CaCeI6 (space group C2/c) by r2SCAN+rVV10 → mean atomic volume 43.4 Å3/atom